{"formula": "La2Pt5B", "sg": "I4mm", "xc": "r2SCAN meta-GGA", "interband ε2 at 3 eV": 13, "interband ε2 at 5 eV": 10}
{"formula": "VMnAlC", "sg": "P-3m1", "xc": "r2SCAN meta-GGA", "interband ε2 at 3 eV": 16, "interband ε2 at 5 eV": 14}
{"formula": "Ca2LaCu6", "sg": "P6/mmm", "xc": "r2SCAN meta-GGA", "interband ε2 at 3 eV": 8.4, "interband ε2 at 5 eV": 3.7}
{"formula": "La2Ni3PdGe4", "sg": "P-4m2", "xc": "r2SCAN meta-GGA", "interband ε2 at 3 eV": 11, "interband ε2 at 5 eV": 8.7}
{"formula": "Ba3SrB24", "sg": "P4/mmm", "xc": "r2SCAN meta-GGA", "interband ε2 at 3 eV": 5.6, "interband ε2 at 5 eV": 7.5}
{"formula": "Ta3Mo2Ir", "sg": "P4/mmm", "xc": "r2SCAN meta-GGA", "interband ε2 at 0.5 eV": 63, "interband ε2 at 0.75 eV": 61, "interband ε2 at 1 eV": 53, "interband ε2 at 1.25 eV": 45, "interband ε2 at 1.5 eV": 39, "interband ε2 at 2 eV": 34}
{"formula": "Fe2Co", "sg": "P4/mmm", "xc": "r2SCAN meta-GGA", "interband ε2 at 3 eV": 17, "interband ε2 at 5 eV": 5.1}
{"formula": "FeCoNi6", "sg": "P4/mmm", "xc": "r2SCAN meta-GGA", "interband ε2 at 3 eV": 13, "interband ε2 at 5 eV": 4.4}
{"formula": "LiSr2Si3", "sg": "Fddd", "xc": "r2SCAN meta-GGA", "interband ε2 at 0.5 eV": 13, "interband ε2 at 0.75 eV": 9.3, "interband ε2 at 1 eV": 12, "interband ε2 at 1.25 eV": 16, "interband ε2 at 1.5 eV": 8.7, "interband ε2 at 2 eV": 9.6}
{"formula": "CaYZn4", "sg": "Immm", "xc": "r2SCAN meta-GGA", "interband ε2 at 0.5 eV": 87, "interband ε2 at 0.75 eV": 77, "interband ε2 at 1 eV": 36, "interband ε2 at 1.25 eV": 21, "interband ε2 at 1.5 eV": 15, "interband ε2 at 2 eV": 7.9}
{"formula": "YScSb", "sg": "I4/mmm", "xc": "r²SCAN+rVV10", "interband ε2 at 3 eV": 13, "interband ε2 at 5 eV": 9.6}
{"formula": "Zr4AlGe", "sg": "I422", "xc": "r2SCAN meta-GGA", "interband ε2 at 3 eV": 13, "interband ε2 at 5 eV": 9.5}
{"formula": "Y2NiPt", "sg": "P21/m", "xc": "r2SCAN meta-GGA", "interband ε2 at 0.5 eV": 46, "interband ε2 at 0.75 eV": 47, "interband ε2 at 1 eV": 32, "interband ε2 at 1.25 eV": 29, "interband ε2 at 1.5 eV": 25, "interband ε2 at 2 eV": 17}
{"formula": "Th2SbN2", "sg": "I4/mmm", "xc": "r2SCAN meta-GGA", "interband ε2 at 0.5 eV": 3.4, "interband ε2 at 0.75 eV": 1.1, "interband ε2 at 1 eV": 0.79, "interband ε2 at 1.25 eV": 0.58, "interband ε2 at 1.5 eV": 0.95, "interband ε2 at 2 eV": 1.1}
{"formula": "CsKAu2Te2", "sg": "P-3m1", "xc": "r²SCAN+rVV10", "interband ε2 at 3 eV": 5.9, "interband ε2 at 5 eV": 4.2}
{"formula": "Ti3VMo4", "sg": "Immm", "xc": "r2SCAN meta-GGA", "interband ε2 at 0.5 eV": 76, "interband ε2 at 0.75 eV": 59, "interband ε2 at 1 eV": 39, "interband ε2 at 1.25 eV": 33, "interband ε2 at 1.5 eV": 28, "interband ε2 at 2 eV": 27}
{"formula": "La2SnP", "sg": "Cmcm", "xc": "r²SCAN+rVV10", "interband ε2 at 3 eV": 12, "interband ε2 at 5 eV": 6.9}
{"formula": "Fe6GaGe", "sg": "P4/mmm", "xc": "r2SCAN meta-GGA", "interband ε2 at 0.5 eV": 43, "interband ε2 at 0.75 eV": 26, "interband ε2 at 1 eV": 23, "interband ε2 at 1.25 eV": 19, "interband ε2 at 1.5 eV": 16, "interband ε2 at 2 eV": 17}
{"formula": "Ba2AuIn2", "sg": "Amm2", "xc": "r2SCAN meta-GGA", "interband ε2 at 0.5 eV": 52, "interband ε2 at 0.75 eV": 50, "interband ε2 at 1 eV": 34, "interband ε2 at 1.25 eV": 18, "interband ε2 at 1.5 eV": 13, "interband ε2 at 2 eV": 11}
{"formula": "AlZr4Se8", "sg": "F-43m", "xc": "r2SCAN meta-GGA", "interband ε2 at 0.5 eV": 23, "interband ε2 at 0.75 eV": 8.9, "interband ε2 at 1 eV": 6.4, "interband ε2 at 1.25 eV": 4.0, "interband ε2 at 1.5 eV": 1.8, "interband ε2 at 2 eV": 2.1}
{"formula": "IrCuGa2", "sg": "Cmme", "xc": "r2SCAN meta-GGA", "interband ε2 at 3 eV": 22, "interband ε2 at 5 eV": 12}
{"formula": "CaLa2O2", "sg": "I4/mmm", "xc": "r²SCAN+rVV10", "interband ε2 at 0.5 eV": 17, "interband ε2 at 0.75 eV": 19, "interband ε2 at 1 eV": 10, "interband ε2 at 1.25 eV": 7.4, "interband ε2 at 1.5 eV": 4.7, "interband ε2 at 2 eV": 3.1}
{"formula": "Mn3Rh4Sb", "sg": "I4/mmm", "xc": "r2SCAN meta-GGA", "interband ε2 at 3 eV": 11, "interband ε2 at 5 eV": 10}
{"formula": "TaNb2W3", "sg": "P4/mmm", "xc": "r2SCAN meta-GGA", "interband ε2 at 3 eV": 19, "interband ε2 at 5 eV": 24}
{"formula": "La2Ir4InSb3", "sg": "P-4m2", "xc": "r2SCAN meta-GGA", "interband ε2 at 3 eV": 12, "interband ε2 at 5 eV": 8.6}
{"formula": "Ti3Ir2Zn3", "sg": "P-62m", "xc": "r2SCAN meta-GGA", "interband ε2 at 0.5 eV": 84, "interband ε2 at 0.75 eV": 62, "interband ε2 at 1 eV": 42, "interband ε2 at 1.25 eV": 31, "interband ε2 at 1.5 eV": 30, "interband ε2 at 2 eV": 26}
{"formula": "Sc2Rh4GaSn", "sg": "R-3m", "xc": "r2SCAN meta-GGA", "interband ε2 at 3 eV": 15, "interband ε2 at 5 eV": 14}
{"formula": "ScZr3Nb", "sg": "P-1", "xc": "r2SCAN meta-GGA", "interband ε2 at 0.5 eV": 99, "interband ε2 at 0.75 eV": 68, "interband ε2 at 1 eV": 52, "interband ε2 at 1.25 eV": 42, "interband ε2 at 1.5 eV": 33, "interband ε2 at 2 eV": 23}
{"formula": "RbPt3", "sg": "Pmmn", "xc": "r2SCAN meta-GGA", "interband ε2 at 0.5 eV": 62, "interband ε2 at 0.75 eV": 60, "interband ε2 at 1 eV": 26, "interband ε2 at 1.25 eV": 21, "interband ε2 at 1.5 eV": 15, "interband ε2 at 2 eV": 9.2}
{"formula": "La5CuZn4", "sg": "P4/mmm", "xc": "r2SCAN meta-GGA", "interband ε2 at 3 eV": 7.7, "interband ε2 at 5 eV": 6.8}
{"formula": "Pt2CuGe", "sg": "P4/mmm", "xc": "r2SCAN meta-GGA", "interband ε2 at 0.5 eV": 19, "interband ε2 at 0.75 eV": 14, "interband ε2 at 1 eV": 15, "interband ε2 at 1.25 eV": 16, "interband ε2 at 1.5 eV": 16, "interband ε2 at 2 eV": 18}
{"formula": "NbV2Au2", "sg": "I4/mmm", "xc": "r2SCAN meta-GGA", "interband ε2 at 0.5 eV": 57, "interband ε2 at 0.75 eV": 44, "interband ε2 at 1 eV": 38, "interband ε2 at 1.25 eV": 34, "interband ε2 at 1.5 eV": 32, "interband ε2 at 2 eV": 30}